DFT results

Measurements on NaFeF4 (NaNbO2F2 type, P21/c) find a density of 3.28 g/cm³ (single crystal, measured density). With r²SCAN+U, we obtain for NaFeF4 (space group I41/a) a density of 3.48 g/cm³ and an energy above competing phases of 55 meV/atom.
Experimentally, CaMg(CO3)2 (R-3) has a density of 2.85 g/cm³ (dolomite, specific gravity). Calculations on dolomite calcium magnesium carbonate with r2SCAN yield a density of 2.88 g/cm³, an energy above competing phases of -6 meV/atom and a cohesive energy of 5.93 eV/atom.